Crystal & Symmetry & System & lab value & Method & Result \\
\hline
ordered Sc$_{0.5}$Al$_{0.5}$N & P4/mmm & - & - & PBE & mean electron effective mass 0.24 electron masses \\
SrGa$_{2}$ & P6/mmm & - & - & PBEsol & resistivity at 300 K 30.5 μΩ cm \\
Cd$_{2}$HgS$_{2}$Se & I$\bar{4}$m2 & - & - & Stillinger-Weber (force field) & bulk modulus 61 GPa \\
ordered Al$_{0.25}$In$_{0.75}$P & P$\bar{4}$3m & - & - & PET-OMAD-S (machine-learned potential) & longitudinal speed of sound in a polycrystal 5.102 km/s; transverse speed of sound in a polycrystal 2.732 km/s; elastic Debye temperature 314.7 K \\
NaH & Fm$\bar{3}$m & - & bulk modulus = 19 GPa (NaCl) & PBEsol & bulk modulus 24 GPa \\
Ni3Ti2S2 & R-3m & on the lattice of Ni3Sn2S2 & - & PBE & calculated band gap 0.00 eV \\
tetragonal LaC2 & I4/mmm & +2% uniaxial strain along [110] & - & PBEsol & density of states within about 0.2 eV of the Fermi level 0.335 states/eV per atom; mean Fermi velocity 7.319 10⁵ m/s; Drude plasma energy (mean over directions) 5.732 eV; resistivity times mean free path, ρλ (mean over directions) 12.37 10⁻¹⁶ Ω m²; energy relative to the unstrained cell 3.140 meV/atom; uniaxial stress, positive in tension 2.975 GPa \\
gamma-MoC & P$\bar{6}$m2 & at 2.5 GPa & MoC (γ, WC type, P-6m2) at ambient pressure: a = 2.9, c = 2.82 Å (phase in sintered diamond-Mo composite, X-ray diffraction); MoC (γ, hexagonal, P-6m2) at ambient pressure: density = 8.65 g/cm³ & PBEsol & lattice constant a 2.886 Å; lattice constant c 2.802 Å; density 8.867 g/cm³; mean distance to the nearest neighbour 2.177 Å; shortest distance from Mo to its first shell of neighbours 2.177 Å; longest distance from Mo to its first shell of neighbours 2.177 Å \\